We ran PET-OMat-S (machine-learned potential) on MnVC2 (Amm2) and found that its lowest q = 0 optical phonon frequency ν_opt (minus sign if imaginary) is 180.2 cm^-1.
We ran PET-OMAD-S+D3(BJ) (machine-learned potential) on CsKPdF6 (F-43m) and found that its lowest q = 0 optical phonon frequency ν_opt (minus sign if imaginary) is 62.53 cm^-1.
When antifluorite magnesium silicide is calculated with PET-OMat-S (machine-learned potential), the lowest q = 0 optical phonon frequency ν_opt (minus sign if imaginary) is 256.9 cm^-1.
We ran r2SCAN+D3(BJ) on ScHO2 (Cmc21) (external pressure of 4 GPa) and found that its lowest q = 0 optical phonon frequency ν_opt (minus sign if imaginary) is 159.8 cm^-1.
When Sr2GaVO6 (P4/mmm) is calculated with PET-OMat-S (machine-learned potential), the lowest q = 0 optical phonon frequency ν_opt (minus sign if imaginary) is -332.6 cm^-1.
We ran MACE-MPA-0 (machine-learned potential) on MnAgP (P-62m) (remark: not the ground state) and found that its lowest q = 0 optical phonon frequency ν_opt (minus sign if imaginary) is -74.19 cm^-1.
When ordered ZnSe0.5Te0.5 (P3m1) (sheared by +3% between the [11-20] and [1-100] axes) is calculated with PBE, the lowest q = 0 optical phonon frequency ν_opt (minus sign if imaginary) is 43.51 cm^-1.
We ran PET-OMat-S (machine-learned potential) on Ir3AuAlB7 (Pm) and found that its lowest q = 0 optical phonon frequency ν_opt (minus sign if imaginary) is 39.41 cm^-1.